Simulation summary

* MoSe6VW (Cm, monoclinic): vdW-DF-C09 (remark: doubtful: it includes the strain energy of another functional's geometry) energy of mixing ΔE_mix (reference states: Mo2VSe6 and W2VSe6, both in space group Cm) -2.128 meV per atom
* hexagonal Gd2O3 (P-3m1, trigonal): r2SCAN+SOC (remark: doubtful) maximum spin magnetic moment on a single atom 6.729 μB, maximum on-site orbital magnetic moment (absolute value) 0.005 μB
* Ir8V (I4/mmm, tetragonal), (110) slab, 11.4 Å film: DFT-r2SCAN density of electronic states g(E) within roughly 0.2 eV on either side of the Fermi level 1.074 states/eV per atom
* AgInSc4Zn2 (R-3m, rhombohedral), gallium at the zinc position (Ga_Zn), 1 in 8: SevenNet-l3i5 (machine-learned potential) substitutional energy -0.52 eV
* ordered Cd0.125Hg0.5Zn0.375S (P3m1, trigonal), neutral mercury monovacancy (V_Hg) (site 3 of 4), 48-atom cell: r2SCAN+D3(BJ) (remark: doubtful: the moment doesn't fit the electron count, so bands are partly filled on this k-mesh) total magnetic moment per cell 1.249 μB, maximum spin magnetic moment on a single atom 0.190 μB
* RbKI2O6 (Pm), neutral O vacancy (1-fold site), 30-atom cell, from the pure elements: DFT-PBEsol (remark: doubtful: two programs disagree under PBEsol) E_f 1.81 eV
* AsBi2La8P3Te2 (C2/m, monoclinic): HSE12s atomic volume 31.4 A^3/atom
* MnAl (Pmma), (100) surface, 8.5 Å film: DFT-HSE06 (remark: doubtful: it includes the strain energy of another functional's geometry) surface energy γ 1.28 J/m²
* Fe5Sn7 (I4mm, tetragonal), cadmium at the tin position (Cd_Sn) (site 1 of 3), 1 in 21: DFT-PBEsol density of electronic states g(E) within roughly 0.4 eV on either side of the Fermi level 0.738 states/eV per atom, spin polarization near EF -38.59 %, total magnetic moment per cell 21.77 μB, maximum spin magnetic moment on a single atom 1.981 μB
* Co4Ni (I4/m, tetragonal), (110) slab, 7.7 Å film: vdW-DF-C09 (remark: doubtful: it includes the strain energy of another functional's geometry) surface energy γ 3.67 J/m²
* Bi2PtSc6 (P31m, trigonal), neutral platinum-on-bismuth antisite defect (Pt_Bi), 27-atom cell: DFT-PBEsol density of electronic states g(E) within roughly 0.4 eV on either side of the Fermi level 1.159 states/eV per atom
* LaRuSi2 (P21/m), Pt substituting for Ru, 1 in 8: DFT-r2SCAN density of electronic states g(E) within roughly 0.4 eV on either side of the Fermi level 0.370 states/eV per atom
* SrGeF6 (Fm-3m), (110) surface, 14.9 Å film: HISS (remark: doubtful: it includes the strain energy of another functional's geometry) surface energy γ 0.57 J/m²
* ordered Ba0.5Sr1.5NiO4 (Amm2, orthorhombic): PET-OMat-S (machine-learned potential) shear sound speed (polycrystalline) 2.870 km/s, Debye temperature from elastic constants 395.6 K
* BaMg7Al5 (Cm), neutral Al interstitial, 26-atom cell: DFT-r2SCAN density of electronic states g(E) within roughly 0.4 eV on either side of the Fermi level 0.383 states/eV per atom
* Ta2W3Mo2 (R-3m): DFT-PBEsol (remark: without LO-TO splitting) highest optical phonon frequency at Γ 247 1/cm
* K8Na3Tl13 (R-3m, rhombohedral), neutral potassium monovacancy (V_K) (16-fold site), 24-atom cell, from the pure elements: DFT (LDA) (remark: doubtful: it includes the strain energy of another functional's geometry) E_f 1.15 eV
* Bi2RhY (P4/nmm, tetragonal): PET-MAD-S 1.6 (machine-learned potential) elastic constant C44 21.93 GPa, VRH Poisson's ratio 0.340, vL (polycrystal) 3.053 km/s, shear sound speed (polycrystalline) 1.504 km/s, Debye temperature from elastic constants 172.8 K
* CsCoC4O4 (I-4), Cl substituting for O, 1 in 16: DFT (LDA) total magnetic moment per cell 1.001 μB, maximum spin magnetic moment on a single atom 0.303 μB
* AuFePt2 (R-3m, rhombohedral), (11-20) slab, 5.5 Å film: DFT-r2SCAN mean distance to the closest neighbouring atom 2.572 Å, distance between the top and bottom atomic planes of the slab 4.198 Å, separation of the closest pair of atoms 2.488 Å
* Au2Ba6PtZn (R3, rhombohedral), neutral barium monovacancy (V_Ba) (site 1 of 2), 30-atom cell, from the pure elements: vdW-DF2 (remark: doubtful: it includes the strain energy of another functional's geometry) E_f 1.32 eV
* CrKNa2O4 (I-42m, tetragonal), (100) slab, 5.7 Å film: r2SCAN+rVV10 (remark: doubtful: it includes the strain energy of another functional's geometry) surface energy γ 0.57 J/m²
* NiS2Te (R-3m, rhombohedral): DFT-r2SCAN lattice parameter a 3.452 Å, unit-cell edge length c 22.89 Å, theoretical density 5.282 g/cm^3, mean distance to the closest neighbouring atom 2.394 Å, separation of the closest pair of atoms 2.310 Å
* SrCaHgP2 (Cmc21), neutral P-on-Hg antisite, 30-atom cell, from the pure elements: DFT-HSE06 (remark: doubtful: it includes the strain energy of another functional's geometry) E_f 1.85 eV